Compound & Symmetry & Case & Functional & Remark & Result \\
\hline
tungsten & Im3̄m & self-supporting film (orientation (100), thickness 1.11 nm), 7 atomic layers & RPBE on rescaled r²SCAN geometries & the relaxation wasn't fully converged; functionals differ widely on its moments & largest atomic moment, m_max 0.00 μB \\
hydrogen-passivated Si₀.₅Ge₀.₅(100)-2×1 surface with a single H bonded to every dimer atom & - & etch step (*Ge)SiH3 → *GeH + SiH2(g) (SiH2 leaving; once the site has reacted with 2 H2), at the Si that starts bonded to H at 1.48, H at 1.48, H at 1.49 and Ge at 2.39 Å, whose 1.48 Å bond breaks, whose 2.39 Å bond breaks, 1.22 nm² cell & HSE06-D3(BJ)//r²SCAN+rVV10 with a ωB97M-V cluster correction & r2SCAN+rVV10 missed its lab check on desorption; may include the relief of strain in an etched pit; one random arrangement of the alloy & reaction energy to separated products 2.74 eV \\
aqueous conversion of [Ti(H3SiO4)(OH)3(H2O)2] (distorted octahedral, singlet, ligand bound by 1 O, protonated at O ×3) to [Ti(H3SiO4)(OH)3(H2O)] (trigonal bipyramidal, singlet, ligand bound by 1 O, protonated at O ×3) & - & balanced by liquid water; ligand, in any protonation state: silicate & r²SCAN-D4/SMD//B3LYP-D4 with no outer waters & not checked against measurements & standard Gibbs free energy change at 25 °C -2.2 kJ/mol \\
amorphous SiO2 with 4.1 OH per nm² & - & reaction O-[C3H9Si]* + InCp → O-In* + [C3H9Si]C5H5 (InCp = (cyclopentadienyl)indium) at a full inhibitor layer of (dimethylamino)trimethylsilane (bound by SiMe3(NMe2) + H* → SiC3H9* + C2H7N; 2.8 per nm²), less one molecule per cell,, 1.45 nm² cell & rev-vdW-DF2//r²SCAN+rVV10 & not checked against measurements; one patch of a glass that a learned potential made; the slab has a lower form & transition-state energy relative to the separated reactants 2.06 eV; Ea from the adsorbed state 2.60 eV; energy change of reaction from isolated reactants to adsorbed products 0.55 eV; net reaction energy with reactants and products at infinite separation 1.26 eV \\
gas-phase reaction SiMe(NMe2)3 + HF → SiF(NMe2)3 + CH4 & - & - & transition-state theory on CCSD(T)//PBE0-D3(BJ) & not checked against measurements; the barrier from the reactants' complex may be much higher & log10(k_obs/s⁻¹) under pseudo-first-order conditions, 100 Pa co-reactant, 200 °C -15.8; log10(k_obs/s⁻¹) under pseudo-first-order conditions, 100 Pa co-reactant, 300 °C -12.7; log10(k_obs/s⁻¹) under pseudo-first-order conditions, 100 Pa co-reactant, 400 °C -10.5 \\
InGaZnO₄ with an amorphous structure & - & O atom (neighbours Ga at 1.81 Å (which has 4 O), Zn at 1.86 Å (3 O), Zn at 2.03 Å (4 O); 3.14 Å from the defect) at an O vacancy (charge 0; the missing O was bonded to 1 In, 1 Ga and 1 Zn; nearest metals In at 1.6 Å, Ga at 1.7 Å, Zn at 2.2 Å, Zn at 3.0 Å and Ga at 3.6 Å), 1 eV broadening, energy scale calibrated to ZnO's measured peak & LAK with a full core hole on r²SCAN geometries & such values missed their lab check; a learned potential made the glass & E_onset (O K-edge, σ = 0.25 Mb) 531.73 eV; spectral centroid Ec of the oxygen K-edge absorption in the range 528 to 548 eV 538.65 eV; position of the 1st of 2 absorption peaks at the O K edge 534.4 eV; hν at the 2nd of 2 O K-edge absorption maxima 545.3 eV \\
gaseous TiCpMe⁺ & - & doublet, cation of: (cyclopentadienyl)(methyl)titanium & ωB97X-D3(BJ) & - & E_ZPE 3.222 eV \\
Σ27 (115)[1-10] symmetric tilt grain boundary in rock-salt TaC & - & - & PBEsol + Landauer transport & the same calculation in r2SCAN missed its lab check on pure metals' clean boundaries & AR 1.90 fΩ m²; mean probability of electron backscattering at the interface 65.8 %; Landauer conductance divided by cross-sectional area 0.3464 ×10¹⁵ S/m² \\
diamond cubic silicon & - & As_Si-Al_Si, in its lowest form at each charge & DD-r²SCAN & - & relaxation volume ΔV_rel of the 0 charge state 6.8 Å3; biaxial strain coefficient of the formation energy, (001) plane, tensile strain positive, charge state q = 0 -54 meV/%; minimum ∂E_form/∂ε over orientations, uniaxial tension along [110] with lateral relaxation, charge state 0 -27 meV/%; strain sensitivity of the defect formation energy under [110] uniaxial tensile stress, signed maximum over orientations (q = 0) -23 meV/% \\
near-interface Ga dangling bond backed by three N, Si₃N₄ on the polar faces of GaN & - & 0.6 Å into the GaN from interface 1, the Ga face, (0001), of GaN against Si3N4, total charge 0, reaction: Ga-H → bare Ga + H on a nearby anion & DFT-HSE06 & one path at one site in one model; a route with other bond changes is lower; not checked against measurements & Ea,fwd 2.62 eV; reverse activation energy 1.35 eV \\
gaseous 1,3-butadiene & - & C atom (bonded to 2 H and C; one of 2 alike), isolated molecule & PBEsol ΔSCF on r²SCAN+rVV10 geometries & - & C 1s photoelectron peak position on a vacuum-referenced binding-energy scale calibrated with one experimental line 290.19 eV; C 1s core-level shift with respect to C bound to 4 H atoms in gaseous CH₄ -0.65 eV \\
gas-phase dissociative ionization e⁻ + SnCl2(NHMe2) → SnCl(NHMe2)⁺ + Cl + 2 e⁻ & - & - & ωB97M-V//ωB97X-D3(BJ) & not checked against measurements & reaction threshold energy from thermochemistry at 0 K 10.17 eV \\
ruthenium metal & Fm3̄m & Ru-site Pt at the (111) ISF & r²SCAN (VASP) & this method missed its lab check & change in fault energy per 1% of sites, estimated for a dilute random solid solution 24.7 mJ/m² \\
the gas-phase ion-pair formation e⁻ + Pt(CO)3(PH3) → Pt(CO)3⁻ + PH3⁺ + e⁻ & - & - & r²SCAN-D4//ωB97X-D3(BJ) & not checked against measurements & reaction threshold energy from thermochemistry at 0 K 8.80 eV \\
Al_i in amorphous MgSiO₃ & - & Fermi level at mid-gap & PBEsol on r²SCAN geometries & not checked against measurements; a learned potential made the glass & lowest-energy charge state 3 e \\
amorphous Si₃N₄ film surface with NH₂ and NH site densities of 4.3 and 4.3 nm⁻², respectively & - & reaction [C5H7O2]* + HfCp(NMe2)3 → NMe2* + [C5H7O2]Hf(C5H5)(NMe2)2 (HfCp(NMe2)3 = (cyclopentadienyl)tris(dimethylamido)hafnium) at a full inhibitor layer of acetylacetone (enol) (bound by Hacac + NH2* → C5H7O2* + NH3; 3.4 per nm²), 1.16 nm² cell, gas at 10 Pa & transition-state theory on HSE06-D3(BJ)//r²SCAN+rVV10 & not checked against measurements; a structure isn't fully relaxed; from a constrained structure, not a true saddle; its edge-sharing tetrahedra may be unusually reactive; one patch of a glass that a learned potential made; other bonds change too; the final products' energy is unknown; the slab has a lower form; with estimated vibrations & lg(r_net / s⁻¹) per site, competing pathways excluded, T = 150 °C -62.4; lg(r_net / s⁻¹) per site, competing pathways excluded, T = 250 °C -51.3; lg(r_net / s⁻¹) per site, competing pathways excluded, T = 350 °C -43.7 \\